Q: What does r2SCAN+rVV10 give for SrGa2S4 (Cccm)?
A: The bulk modulus K is 42 GPa.

Task: estimate the r2SCAN+rVV10 result for InCdPS (R3m, rhombohedral).
Answer: bulk modulus K 66 GPa

Task: estimate the r²SCAN result for AlAu3Cu4 (Immm, orthorhombic).
Answer: bulk modulus K 156 GPa

Task: estimate the r²SCAN result for CdNiZr (P-62m, hexagonal).
Answer: bulk modulus K 130 GPa